Calculated properties

When CuAg3Cd2Ge2S2Te6 (space group P1) is calculated with r2SCAN, the alloy formation enthalpy from the Cm parent compounds Cu2CdGeSTe3 and Ag2CdGeSTe3 is 3.220 meV/atom.